Calculated properties

formula, space group, case, functional, remark, formation energy [eV]
CuAgF6, P312, "neutral fluorine vacancy, pure-element reservoirs, 24-atom supercell", DFT-r2SCAN, -, 1.6
GaAgBr2I2, P1, "neutral silver-on-iodine antisite (site 2 of 2), pure-element reservoirs, 30-atom supercell", DFT-PBEsol, -, 1.9
Ba6Na16N, Im-3m, "neutral barium-on-sodium antisite (6-fold site), pure-element reservoirs, 46-atom supercell", PET-OMAD-S (machine-learned potential), -, 0.4
IrLi6KO6, R-3m, "neutral oxygen vacancy, pure-element reservoirs, 28-atom supercell", DFT-PBEsol, -, 4.1
ordered W0.5Mo0.5Al, P4mm, "neutral tungsten vacancy, pure-element reservoirs, 32-atom supercell", DFT-HSE06, doubtful: it includes the strain energy of another functional's geometry, 2.9
Pd5LaCaAs2, P4/mmm, "neutral palladium vacancy (12-fold site), pure-element reservoirs, 36-atom supercell", DFT-HSE06, doubtful: it includes the strain energy of another functional's geometry, 1.1
Ru2EuP2, I4/mmm, "neutral europium vacancy, pure-element reservoirs, 25-atom supercell", DFT-PBEsol, -, 3.6
Al2Pt4ScY, P-6m2, "neutral platinum vacancy (next to 3 Al, 4 Pt, 3 Sc and 1 Y), pure-element reservoirs, 32-atom supercell", SG4, doubtful: it includes the strain energy of another functional's geometry, 2.5
Cu2Sc5, C2/c, "neutral copper self-interstitial, supercell size: 28 atoms, chemical potential limit: Cu-rich", DFT-PBEsol, doubtful: it relaxed to a cell whose proportions differ from the given one's by over 8%, 0.0
ScTi3, Pmmn, "neutral Ti vacancy (site 1 of 2), 32-atom cell, Ti-rich", DFT-HSE06, doubtful: it includes the strain energy of another functional's geometry, 2.6
SrMg4AgZn2, R-3m, "neutral Zn interstitial, 32-atom cell, from the pure elements", SevenNet-l3i5 (machine-learned potential), -, -0.5
In3S4, P-1, "neutral boron interstitial, supercell size: 35 atoms, chemical potential limit: In-rich", mBEEF, doubtful: it includes the strain energy of another functional's geometry, 1.5
Bi2Rh3S2, R-3m, "neutral bismuth vacancy (6-fold site), pure-element reservoirs, 28-atom supercell", DFT-r2SCAN, -, 1.7
TiSc3N4, Cmmm, "neutral nitrogen self-interstitial, pure-element reservoirs, 32-atom supercell", r2SCAN+rVV10, -, 3.4
ordered W0.5Mo0.5Rh, I4/mmm, "neutral rhodium vacancy, pure-element reservoirs, 32-atom supercell", PET-OMAD-S (machine-learned potential), -, 3.4
FrHClBr, Pm, "neutral francium vacancy, pure-element reservoirs, 32-atom supercell", DFT-PBEsol, -, 4.9
Zr5S8, R-3m, "neutral S vacancy (4-fold site), 26-atom cell, Zr-rich", DFT-HSE06, doubtful: it includes the strain energy of another functional's geometry, 1.0
Y8GaAl2, P-1, "neutral Ga interstitial, 33-atom cell, from the pure elements", PET-OMat-S (machine-learned potential), -, -0.5
NiVSrAs2, I-4m2, "neutral hydrogen interstitial, pure-element reservoirs, 25-atom supercell", DFT-r2SCAN, -, 0.4
AlZn2Ba, R-3m, "neutral zinc-on-aluminum antisite, pure-element reservoirs, 32-atom supercell", N12, doubtful: it includes the strain energy of another functional's geometry, 0.0
SiGe5N8, Pm, "neutral Si-on-Ge antisite (site 5 of 5), 28-atom cell, from the pure elements", DFT (LDA), doubtful: it includes the strain energy of another functional's geometry, -2.4
ScOBr, -, "neutral scandium-on-bromine antisite in a sheet, pure-element reservoirs, 24-atom supercell", DFT-HSE06, doubtful: it includes the strain energy of another functional's geometry, 6.2
Ba4GaO, Pmn21, "neutral O vacancy, 24-atom cell, from the pure elements", DFT-r2SCAN, -, 5.4
CuIrSrO5, C2/c, "neutral oxygen vacancy (site 2 of 3), pure-element reservoirs, 32-atom supercell", MACE-MPA-0 (machine-learned potential), -, 1.9
V2Zr4C3N3, P3m1, "neutral carbon vacancy (site 2 of 3), pure-element reservoirs, 36-atom supercell", DFT (LDA), doubtful: it includes the strain energy of another functional's geometry, 1.4
MnCr2TeO8, Cmmm, "neutral O vacancy (next to 1 Cr, 1 Mn and 1 Te), 24-atom cell, from the pure elements", DFT-HSE06, not the ground state; doubtful: it includes the strain energy of another functional's geometry, 2.5
Bi2AuMg6, P-62m, "neutral magnesium-on-bismuth antisite, pure-element reservoirs, 27-atom supercell", SCAN, doubtful: it includes the strain energy of another functional's geometry, 1.6
Pb2Bi2S3Po2, P-3m1, "neutral S vacancy (next to 3 Bi and 3 Pb), 36-atom cell, from the pure elements", r2SCAN+rVV10, -, 2.4
RhSrO6I, P312, "neutral fluorine interstitial, pure-element reservoirs, 27-atom supercell", DFT-HSE06, doubtful: it includes the strain energy of another functional's geometry, 0.5
Zn2CdTe3, C222_1, "neutral tellurium vacancy (next to 2 Cd and 2 Zn), pure-element reservoirs, 24-atom supercell", DFT-PBEsol, -, 2.5
In7N2P2Sb3, R3m, "neutral In vacancy (site 1 of 7), 42-atom cell, from the pure elements", DFT-r2SCAN, -, 0.2
NiMg5O6, C2/m, "neutral oxygen vacancy (site 1 of 2), pure-element reservoirs, 36-atom supercell", DFT-PBEsol, -, 5.9